compound  space group  system  functional  computed energy gap [eV]
AgAuSn  F-43m  (110) surface, 11.3 Å film  r2SCAN+SOC  0.00
Sr₂NiO₃Cl (100)  P4/nmm, no. 129  5.7 Å film  PBEsol+DMFT  0.00